| crystal | space group | case | theory | remark | electronic DOS in a window of about ±0.2 eV centered on the Fermi energy [states/eV per atom] |
|---|---|---|---|---|---|
| La2CrGa6 | Fm-3m | - | r²SCAN | not the ground state; doubtful | 0.373 |
| orthorhombic MgY3Ir2RhZn2 | #38 | - | HSE06 | - | 0.429 |
| orthorhombic copper(I) telluride | #63 | ultrathin sheet, 2 layers | rVV10 | doubtful: the k-mesh, or the interpolation on it, may be too coarse | 0.653 |
| ScZr5N6 | C2/m | (010) surface, 14.5 Å film | r²SCAN+D3(BJ) | doubtful | 0.333 |
| monoclinic Sr2Ir2Si | #15 | - | LDA | - | 0.361 |
| rhombohedral La4N2O (11-20) surface | #166 | 7.2 Å film | r²SCAN | - | 0.748 |
| tetragonal Sc5RhGa4 (110) surface | #123 | 9.3 Å film | r²SCAN | - | 0.694 |
| tetragonal YRh2B2C (100) surface | #139 | 5.6 Å film | r²SCAN | - | 0.352 |